| Formula | Case | Functional | Remark | Result |
|---|---|---|---|---|
| interstitial W in a-SiOₓ with stoichiometry parameter x = 1.5 | charge state +1, EF at midgap, averaged over the lowest-energy site of each cell | r²SCAN+rVV10 on r²SCAN geometries | not checked against measurements; the glass is a bond-switching model | solution energy relative to bulk W 5.27 eV; solution energy relative to an isolated W atom -3.08 eV |
| an extra Sn atom in hydrogenated amorphous carbon (a-C:H) with 36% H | charge 0, mean over cells' lowest sites | PBEsol on r²SCAN geometries | not checked against measurements; the glass is a bond-switching model | solution energy relative to bulk Sn 1.26 eV; solution energy relative to an isolated Sn atom -2.30 eV |